formula	method	length of the Si-O bond to the dissociating ligand before dissociation [Å]	total Wiberg-Mayer bond index to the leaving ligand	relaxed force constant of the breaking bond [N/m]	QTAIM charge of the leaving ligand in the reactant [e]	vertical electronic dissociation energy (unrelaxed fragments) [kJ mol⁻¹]
gas-phase reaction SiF3(OtBu) → SiF3 + OtBu	PBE0-D3(BJ)	1.590	0.86	575	-0.78	527
gas-phase reaction SiF3(OCH2CF3) → SiF3 + OCH2CF3	PBE0-D3(BJ)	1.606	0.80	532	-0.81	514